Relaxed structures from a DFT study of hexafluoroacetylacetone (enol) adsorbed on bare Pt(111)

They can include metastable forms and reference structures, such as a clean host or a free molecule. Learned potentials proposed many of the starting structures, and made any amorphous part.

A slab (C5F6H2O2Pt64), relaxed in r2SCAN+rVV10 with the first 32 atoms held:
79
Lattice="11.1024 0 0 -5.5512 9.615 0 0 0 28" pbc="T T F"
Pt 0 1.603 5
Pt 2.776 1.603 5
Pt 5.551 1.603 5
Pt 8.327 1.603 5
Pt -1.388 4.006 5
Pt 1.388 4.006 5
Pt 4.163 4.006 5
Pt 6.939 4.006 5
Pt -2.776 6.41 5
Pt 0 6.41 5
Pt 2.776 6.41 5
Pt 5.551 6.41 5
Pt -4.163 8.814 5
Pt -1.388 8.814 5
Pt 1.388 8.814 5
Pt 4.163 8.814 5
Pt 1.388 0.801 7.266
Pt 4.163 0.801 7.266
Pt 6.939 0.801 7.266
Pt 9.715 0.801 7.266
Pt 0 3.205 7.266
Pt 2.776 3.205 7.266
Pt 5.551 3.205 7.266
Pt 8.327 3.205 7.266
Pt -1.388 5.609 7.266
Pt 1.388 5.609 7.266
Pt 4.163 5.609 7.266
Pt 6.939 5.609 7.266
Pt -2.776 8.012 7.266
Pt 0 8.012 7.266
Pt 2.776 8.012 7.266
Pt 5.551 8.012 7.266
Pt -1.364 2.392 9.485
Pt 1.397 2.391 9.489
Pt 4.164 2.403 9.492
Pt 6.959 2.4 9.495
Pt -2.758 4.8 9.496
Pt 2.781 4.805 9.498
Pt 5.561 4.808 9.504
Pt -4.15 7.206 9.498
Pt 4.168 7.209 9.501
Pt -5.533 9.604 9.498
Pt -2.732 9.577 9.544
Pt -0.002 9.611 9.507
Pt 2.757 9.582 9.543
Pt 0.014 4.847 9.57
Pt -1.355 7.204 9.573
Pt 1.373 7.206 9.581
Pt 5.575 1.651 11.748
Pt 0.038 1.566 11.796
Pt 2.802 1.577 11.781
Pt 8.379 1.615 11.783
Pt -1.392 3.923 11.772
Pt 1.441 3.933 11.767
Pt 4.19 3.999 11.788
Pt 6.952 4.001 11.789
Pt -2.806 6.383 11.759
Pt 2.82 6.39 11.768
Pt 5.572 6.401 11.793
Pt -4.132 8.799 11.798
Pt 4.221 8.799 11.798
Pt 1.459 8.891 11.82
Pt -1.333 8.834 11.92
Pt -0.025 6.258 12.033
C -0.483 8.551 13.827
O 0.818 8.958 13.807
C -0.65 7.075 13.937
C 0.457 6.219 14.223
H -1.638 6.712 14.204
H 1.662 7.645 14.329
O 1.684 6.662 14.51
F 4.376 1.03 14.739
F 1.142 3.991 14.705
F -0.997 4.38 14.67
F -2.556 8.978 14.927
C -1.259 9.324 14.902
C 0.201 4.906 14.957
F -0.743 9.029 16.112
F 0.223 5.157 16.274

A slab (C5F6H2O2Pt64), relaxed in r2SCAN+rVV10 with the first 32 atoms held:
79
Lattice="11.1024 0 0 -5.5512 9.615 0 0 0 28" pbc="T T F"
Pt 0 1.603 5
Pt 2.776 1.603 5
Pt 5.551 1.603 5
Pt 8.327 1.603 5
Pt -1.388 4.006 5
Pt 1.388 4.006 5
Pt 4.163 4.006 5
Pt 6.939 4.006 5
Pt -2.776 6.41 5
Pt 0 6.41 5
Pt 2.776 6.41 5
Pt 5.551 6.41 5
Pt -4.163 8.814 5
Pt -1.388 8.814 5
Pt 1.388 8.814 5
Pt 4.163 8.814 5
Pt 1.388 0.801 7.266
Pt 4.163 0.801 7.266
Pt 6.939 0.801 7.266
Pt 9.715 0.801 7.266
Pt 0 3.205 7.266
Pt 2.776 3.205 7.266
Pt 5.551 3.205 7.266
Pt 8.327 3.205 7.266
Pt -1.388 5.609 7.266
Pt 1.388 5.609 7.266
Pt 4.163 5.609 7.266
Pt 6.939 5.609 7.266
Pt -2.776 8.012 7.266
Pt 0 8.012 7.266
Pt 2.776 8.012 7.266
Pt 5.551 8.012 7.266
Pt 2.756 0.005 9.499
Pt 5.547 0.01 9.497
Pt 11.075 0 9.491
Pt -1.402 2.441 9.542
Pt 1.373 2.405 9.497
Pt 4.155 2.413 9.506
Pt 6.932 2.412 9.502
Pt -0.017 4.816 9.54
Pt 2.768 4.817 9.498
Pt 5.544 4.82 9.504
Pt -4.154 7.198 9.532
Pt -1.387 7.215 9.518
Pt 4.138 7.217 9.502
Pt 2.759 9.614 9.5
Pt -2.766 4.812 9.565
Pt 1.338 7.191 9.562
Pt -0.015 1.575 11.776
Pt 2.759 1.625 11.79
Pt 5.528 1.622 11.791
Pt 8.287 1.59 11.782
Pt 1.41 4.005 11.754
Pt 4.142 4.023 11.794
Pt 6.898 4.018 11.776
Pt 2.741 6.425 11.802
Pt 5.484 6.429 11.8
Pt -2.877 6.514 11.799
Pt 1.353 8.82 11.793
Pt 4.116 8.818 11.8
Pt -4.223 8.869 11.79
Pt -1.415 8.88 11.756
Pt -1.366 3.939 11.926
Pt -0.073 6.413 11.945
C -0.853 6.007 13.823
C -0.905 4.507 13.919
O -2.166 6.565 13.899
H 0.057 4.06 14.165
H -2.748 5.868 14.373
C -2.026 3.909 14.641
F -0.733 1.881 14.813
F 0.008 7.988 14.838
F 8.206 1.707 14.894
O 8.015 4.476 14.905
F 1.242 6.203 14.924
C -0.018 6.658 14.931
C 9.242 2.484 15.218
F -0.552 6.345 16.131
F 9.291 2.583 16.552

A slab (C5F6H2O2Pt64), relaxed in r2SCAN+rVV10 with the first 32 atoms held:
79
Lattice="11.1024 0 0 -5.5512 9.615 0 0 0 28" pbc="T T F"
Pt 0 1.603 5
Pt 2.776 1.603 5
Pt 5.551 1.603 5
Pt 8.327 1.603 5
Pt -1.388 4.006 5
Pt 1.388 4.006 5
Pt 4.163 4.006 5
Pt 6.939 4.006 5
Pt -2.776 6.41 5
Pt 0 6.41 5
Pt 2.776 6.41 5
Pt 5.551 6.41 5
Pt -4.163 8.814 5
Pt -1.388 8.814 5
Pt 1.388 8.814 5
Pt 4.163 8.814 5
Pt 1.388 0.801 7.266
Pt 4.163 0.801 7.266
Pt 6.939 0.801 7.266
Pt 9.715 0.801 7.266
Pt 0 3.205 7.266
Pt 2.776 3.205 7.266
Pt 5.551 3.205 7.266
Pt 8.327 3.205 7.266
Pt -1.388 5.609 7.266
Pt 1.388 5.609 7.266
Pt 4.163 5.609 7.266
Pt 6.939 5.609 7.266
Pt -2.776 8.012 7.266
Pt 0 8.012 7.266
Pt 2.776 8.012 7.266
Pt 5.551 8.012 7.266
Pt 0.002 0 9.505
Pt 2.781 0 9.51
Pt 8.328 0.001 9.504
Pt -1.387 2.403 9.508
Pt 1.39 2.402 9.509
Pt 4.164 2.403 9.511
Pt 6.94 2.401 9.509
Pt -2.774 4.805 9.51
Pt 0.001 4.805 9.51
Pt 2.776 4.805 9.51
Pt 5.552 4.804 9.51
Pt -4.161 7.209 9.508
Pt -1.388 7.212 9.519
Pt 1.388 7.208 9.506
Pt 4.164 7.211 9.507
Pt -0.003 9.613 9.511
Pt 0.003 1.6 11.788
Pt 2.776 1.604 11.796
Pt 5.554 1.606 11.793
Pt 8.331 1.601 11.79
Pt -1.384 4.001 11.794
Pt 1.391 4.002 11.793
Pt 4.164 4.003 11.794
Pt 6.939 3.999 11.792
Pt -2.779 6.397 11.794
Pt 0.005 6.404 11.789
Pt 2.78 6.406 11.789
Pt 5.55 6.405 11.785
Pt -4.157 8.811 11.783
Pt -1.387 8.823 11.812
Pt 1.392 8.812 11.774
Pt 4.169 8.812 11.783
H -1.404 6.474 14.714
O -3.028 6.627 14.696
F 5.595 7.641 14.846
F 1.555 8.576 14.755
F 0.857 0.041 14.914
O -0.511 6.918 14.871
C -3.133 7.841 14.919
C -0.769 8.192 15.005
C -2.024 8.74 14.977
H 3.388 0.185 15.127
F 5.83 0.693 15.065
C -4.516 8.389 15.322
C 0.454 9.019 15.369
F -4.595 8.382 16.665
F 0.663 8.929 16.692

A slab (C5F6H2O2Pt64), relaxed in rev-vdW-DF2 with the first 32 atoms held:
79
Lattice="11.1835 0 0 -5.5917 9.6852 0 0 0 28.2044" pbc="T T F"
Pt 0 1.615 5.037
Pt 2.796 1.615 5.037
Pt 5.591 1.615 5.037
Pt 8.388 1.615 5.037
Pt -1.398 4.035 5.037
Pt 1.398 4.035 5.037
Pt 4.193 4.035 5.037
Pt 6.99 4.035 5.037
Pt -2.796 6.457 5.037
Pt 0 6.457 5.037
Pt 2.796 6.457 5.037
Pt 5.592 6.457 5.037
Pt -4.193 8.878 5.037
Pt -1.398 8.878 5.037
Pt 1.398 8.878 5.037
Pt 4.193 8.878 5.037
Pt 1.398 0.807 7.319
Pt 4.193 0.807 7.319
Pt 6.99 0.807 7.319
Pt 9.786 0.807 7.319
Pt 0 3.228 7.319
Pt 2.796 3.228 7.319
Pt 5.592 3.228 7.319
Pt 8.388 3.228 7.319
Pt -1.398 5.65 7.319
Pt 1.398 5.65 7.319
Pt 4.193 5.65 7.319
Pt 6.99 5.65 7.319
Pt -2.796 8.07 7.319
Pt 0 8.07 7.319
Pt 2.796 8.07 7.319
Pt 5.592 8.07 7.319
Pt -1.377 2.411 9.555
Pt 1.405 2.41 9.56
Pt 4.193 2.421 9.561
Pt 7.007 2.418 9.564
Pt -2.781 4.837 9.565
Pt 2.799 4.841 9.566
Pt 5.599 4.844 9.572
Pt 0.011 4.882 9.636
Pt -4.182 7.261 9.567
Pt -1.368 7.259 9.639
Pt 1.381 7.261 9.648
Pt 4.197 7.263 9.569
Pt -5.576 9.676 9.568
Pt -2.756 9.651 9.612
Pt -0.003 9.682 9.576
Pt 2.777 9.656 9.609
Pt 5.61 1.664 11.828
Pt -2.828 6.43 11.841
Pt 2.836 6.437 11.849
Pt 0.033 1.582 11.876
Pt 2.818 1.592 11.862
Pt 8.433 1.627 11.864
Pt -1.405 3.96 11.853
Pt 1.444 3.971 11.851
Pt 4.215 4.031 11.869
Pt 6.998 4.032 11.871
Pt 5.607 6.45 11.874
Pt -4.166 8.865 11.879
Pt 1.46 8.95 11.901
Pt 4.245 8.865 11.878
Pt -1.346 8.895 12.004
Pt -0.027 6.313 12.119
C -0.495 8.606 13.931
O 0.811 9.024 13.909
C -0.652 7.122 14.035
H -1.647 6.753 14.3
C 0.46 6.286 14.379
H 1.643 7.744 14.446
O 1.678 6.75 14.661
F -0.993 4.428 14.826
F 4.395 1.017 14.881
F 1.166 4.055 14.889
C -1.272 9.368 15.026
C 0.208 4.97 15.123
F -2.577 9.011 15.059
F -0.74 9.057 16.239
F 0.21 5.239 16.45

A slab (C5F6H2O2Pt64), relaxed in vdW-DF2 with the first 32 atoms held:
79
Lattice="11.6431 0 0 -5.8215 10.0832 0 0 0 29.3636" pbc="T T F"
Pt 0 1.681 5.243
Pt 2.911 1.681 5.243
Pt 5.821 1.681 5.243
Pt 8.732 1.681 5.243
Pt -1.456 4.201 5.243
Pt 1.456 4.201 5.243
Pt 4.366 4.201 5.243
Pt 7.277 4.201 5.243
Pt -2.911 6.722 5.243
Pt 0 6.722 5.243
Pt 2.911 6.722 5.243
Pt 5.821 6.722 5.243
Pt -4.366 9.243 5.243
Pt -1.456 9.243 5.243
Pt 1.456 9.243 5.243
Pt 4.366 9.243 5.243
Pt 1.456 0.84 7.62
Pt 4.366 0.84 7.62
Pt 7.277 0.84 7.62
Pt 10.188 0.84 7.62
Pt 0 3.361 7.62
Pt 2.911 3.361 7.62
Pt 5.821 3.361 7.62
Pt 8.732 3.361 7.62
Pt -1.456 5.882 7.62
Pt 1.456 5.882 7.62
Pt 4.366 5.882 7.62
Pt 7.277 5.882 7.62
Pt -2.911 8.402 7.62
Pt 0 8.402 7.62
Pt 2.911 8.402 7.62
Pt 5.821 8.402 7.62
Pt -1.413 2.494 9.941
Pt 4.378 2.508 9.95
Pt 1.479 2.493 9.951
Pt 7.315 2.501 9.953
Pt -2.873 5.021 9.954
Pt 2.924 5.028 9.954
Pt 5.844 5.032 9.962
Pt 0.029 5.087 10.045
Pt -4.342 7.553 9.953
Pt -1.414 7.553 10.026
Pt 1.449 7.551 10.05
Pt 4.385 7.557 9.957
Pt -2.838 10.028 10.024
Pt 2.888 10.026 10.032
Pt -5.786 10.066 9.959
Pt 0.007 10.063 9.975
Pt 5.875 1.716 12.308
Pt -2.921 6.662 12.318
Pt 2.997 6.67 12.325
Pt 0.093 1.611 12.386
Pt 2.982 1.618 12.367
Pt 8.845 1.686 12.366
Pt -1.423 4.074 12.359
Pt 1.554 4.089 12.353
Pt 4.428 4.169 12.365
Pt 7.323 4.171 12.366
Pt 5.875 6.686 12.371
Pt -4.283 9.198 12.387
Pt 4.489 9.201 12.383
Pt 1.607 9.334 12.415
Pt -0.005 6.498 12.575
Pt -1.337 9.199 12.551
C -0.419 8.836 14.509
O 0.874 9.303 14.467
C -0.524 7.334 14.681
H -1.514 6.938 14.866
C 0.543 6.602 15.236
H 1.768 8.03 15.162
F 4.639 0.864 15.453
O 1.763 7.071 15.47
F 1.316 4.348 15.588
F -0.874 4.681 15.574
C -1.217 9.596 15.609
F -2.532 9.202 15.659
C 0.33 5.236 15.905
F -0.67 9.315 16.847
F 0.346 5.408 17.264
